a-InGaO (In:Ga = 2:1), In atom (bonded to 4 O; to 5 O without the defect; 3.03 Å from the defect) at interstitial H (charge -1; as a hydroxyl; nearest metals In at 2.8 Å, In at 2.8 Å, In at 3.0 Å, In at 3.0 Å and In at 3.2 Å); r2SCAN meta-GGA (remark: such values missed their lab check, which had only other elements; a learned potential made the glass; metals trap two of the electrons, and in HSE06 such forms are almost never as stable as charge +1; includes a lasting rearrangement of the glass); ¹¹⁵In NMR quadrupolar coupling parameter C_Q: 247 MHz; ηQ: 0.67
a-InZnO (In:Zn = 2:1), In atom (bonded to 5 O; 3.42 Å from the defect) at interstitial H (charge -1; as a hydroxyl; nearest metals Zn at 2.5 Å, Zn at 2.6 Å, Zn at 2.6 Å, In at 2.7 Å and In at 2.8 Å); LAK on r²SCAN geometries (remark: such values missed their lab check, which had only other elements; a learned potential made the glass; it may ionize in a larger cell; metals trap two of the electrons, and in HSE06 such forms are almost never as stable as charge +1); ¹¹⁵In NMR quadrupolar coupling parameter C_Q: -212 MHz
a-InZnO (In:Zn = 5:1), In atom (bonded to 5 O at 2.07 to 2.20 Å), pristine, quenched model 6; LAK on r²SCAN geometries (remark: such values missed their lab check, which had only other elements; a learned potential made the glass); ¹¹⁵In NMR quadrupolar coupling parameter C_Q: -140 MHz